Calculations on gaseous TiH(vinyl)3 (name: hydridotrivinyltitanium) with ωB97X-D3(BJ) yield a Hirshfeld atomic charge of Ti of 0.34 e, a Hirshfeld partial charge on the terminal hydrogen bound to the central titanium of -0.17 e and a Hirshfeld charge on each vinyl ligand of -0.06 e.